We ran DFT-PBEsol on Hg4S2SeTe in Cm, monoclinic and found that its ρ_calc is 9.579 g/cm^3, its mean NN distance is 2.627 Å, its lattice parameter a is 13.44 Å, its lattice parameter b is 3.976 Å, its cell parameter along the c axis is 7.108 Å and its β (conventional cell) is 101.6 deg. When In2Ga2Al2SbAs5 in P1, triclinic is calculated with hybrid DFT (HSE06), the ρ_calc is 4.969 g/cm^3, the mean NN distance is 2.506 Å, the lattice parameter a is 7.209 Å, the lattice parameter b is 7.215 Å, the cell parameter along the c axis is 7.218 Å and the average distance between As and its 4 nearest neighbours is 2.533 Å. When BaZn2Si2 (barium zinc silicide) in P-3m1, trigonal is calculated with DFT-PBEsol, the ρ_calc is 4.743 g/cm^3, the mean NN distance is 2.629 Å, the lattice parameter a is 4.192 Å, the cell parameter along the c axis is 7.461 Å and the mean Zn-site bond distance (CN = 4) is 2.465 Å. We ran DFT (r2SCAN) on Ga5PBi3Sb in R3m and found that its ρ_calc is 6.483 g/cm^3, its mean NN distance is 2.605 Å, its lattice parameter a is 4.338 Å, its cell parameter along the c axis is 53.19 Å and its mean Bi-site bond distance (CN = 4) is 2.705 Å. When the Pt-Ag-Ti-Cu compound Pt4AgTi3Cu2 in Pmmm, orthorhombic is calculated with DFT (r2SCAN), the ρ_calc is 12.97 g/cm^3, the mean NN distance is 2.692 Å, the lattice parameter a is 2.821 Å, the lattice parameter b is 3.656 Å, the cell parameter along the c axis is 14.39 Å and the average distance between Cu and its 12 nearest neighbours is 2.722 Å. When SrNiSeO6 in P312, trigonal is calculated with DFT (r2SCAN), the ρ_calc is 4.835 g/cm^3, the mean NN distance is 1.882 Å, the lattice parameter a is 4.838 Å, the cell parameter along the c axis is 5.443 Å and the mean Se-site bond distance (CN = 6) is 1.797 Å. We ran DFT (r2SCAN) on SrTa2O6 (strontium metatantalate) in P-31m, trigonal and found that its ρ_calc is 6.947 g/cm^3, its mean NN distance is 2.055 Å, its lattice parameter a is 5.326 Å, its cell parameter along the c axis is 5.309 Å and its mean Sr-site bond distance (CN = 6) is 2.559 Å. We ran hybrid DFT (HSE06) on Li4OBrI in I4mm, tetragonal and found that its ρ_calc is 3.483 g/cm^3, its mean NN distance is 2.173 Å, its lattice parameter a is 3.976 Å, its cell parameter along the c axis is 15.12 Å and its mean distance between the Li site and its first-shell neighbors is 1.946 Å. When ordered Mg0.4Cd0.6Se in R3m, rhombohedral is calculated with DFT (r2SCAN), the ρ_calc is 4.662 g/cm^3, the mean NN distance is 2.607 Å, the lattice parameter a is 4.287 Å, the cell parameter along the c axis is 52.41 Å and the mean Se-site bond distance (CN = 4) is 2.625 Å. We ran hybrid DFT (HSE06) on CuNbO3 (copper niobium oxide) in R-3, rhombohedral and found that its ρ_calc is 5.756 g/cm^3, its mean NN distance is 1.935 Å, its lattice parameter a is 5.271 Å, its cell parameter along the c axis is 14.70 Å and its mean Nb-site bond distance (CN = 3) is 1.894 Å. When half-Heusler HfRhAs is calculated with DFT (r2SCAN), the ρ_calc is 10.72 g/cm^3, the mean NN distance is 2.617 Å, the lattice parameter a is 6.045 Å and the mean Hf-site bond distance (CN = 4) is 2.617 Å. When Au2Ag2SnSb (gold silver tin antimonide) in I4mm, tetragonal is calculated with DFT (r2SCAN), the ρ_calc is 11.45 g/cm^3, the mean NN distance is 2.802 Å, the lattice parameter a is 4.169 Å, the cell parameter along the c axis is 14.18 Å and the mean Ag-site bond distance (CN = 12) is 2.987 Å. When LuCo2BGe in I4mm is calculated with DFT (r2SCAN), the ρ_calc is 9.788 g/cm^3, the mean NN distance is 2.251 Å, the lattice parameter a is 3.686 Å, the cell parameter along the c axis is 9.395 Å and the mean Lu-site bond distance (CN = 12) is 2.845 Å. We ran DFT (r2SCAN) on the Ta-Cu-Al compound Ta4CuAl3 in P3m1, trigonal and found that its ρ_calc is 10.83 g/cm^3, its mean NN distance is 2.768 Å, its lattice parameter a is 2.883 Å, its cell parameter along the c axis is 18.49 Å and its mean Ta-site bond distance (CN = 12) is 2.913 Å. We ran DFT (r2SCAN) on the Y-Pt-Ga compound Y3Pt2Ga in P4/mmm, tetragonal and found that its ρ_calc is 9.227 g/cm^3, its mean NN distance is 3.016 Å, its lattice parameter a is 3.485 Å, its cell parameter along the c axis is 10.77 Å and its mean Pt-site bond distance (CN = 8) is 3.017 Å. We ran DFT (r2SCAN) on Al5P2As2Sb in I-4m2, tetragonal and found that its ρ_calc is 3.372 g/cm^3, its mean NN distance is 2.447 Å, its lattice parameter a is 4.030 Å and its mean Al-site bond distance (CN = 4) is 2.467 Å.